First-principles data

We ran r2SCAN ΔSCF on r2SCAN+rVV10 geometries on a surface Y atom (bonded to 5 O, and to Cl of the adsorbate; 1.5 Å below the adsorbate-free surface's top heavy atom) beside reacted MoO2Cl2 (split into ClMoO2 (on O and Y) and Cl (on Y)) on bixbyite (Ia-3) Y₂O₃ with a hydroxylated (111) face carrying bridging OH at an areal density of 3.1 nm⁻² (coverage 0.52 per nm²) (remark: its lab check passed, but had no case like this; its calibration, in a metal, may not carry over; other products may be lower; less sure for a transition metal in a compound) and found that its Y 3d5/2 core ionization energy (relative to the vacuum level of the surface with no adsorbate, calibrated using one experimental peak) is 160.41 eV.